compound; space group; case; theory; result; experiment
theta-Al2O3; C2/m; -; vdW-DF3-opt1; "calculated largest energy gap near the Fermi level 4.636 eV; calculated ε(lowest unoccupied) − ε(highest occupied) 4.636 eV"; band gap 7.4 eV (θ)
Rb2PoBr6; Fm-3m; In_Po defect, 1 out of 4; DD-RSH-CAM; "calculated largest energy gap near the Fermi level 3.450 eV; largest local magnetic moment (spin contribution) 0.108 μ_B"; -
tetragonal rutile SnO2; -; Cr_Sn defect, 1 out of 8; LDA; "calculated largest energy gap near the Fermi level 0.599 eV; calculated ε(lowest unoccupied) − ε(highest occupied) 0.000 eV"; undoped SnO2 (rutile, P42/mnm): band gap 3.5 eV
Rb3LaCl6; R-3; Ba substituting for La, 1 in 4; r2SCAN0; "calculated largest energy gap near the Fermi level 6.492 eV; calculated ε(lowest unoccupied) − ε(highest occupied) 0.868 eV; total spin moment ms of the cell 1 μ_B; largest local magnetic moment (spin contribution) 0.147 μ_B"; -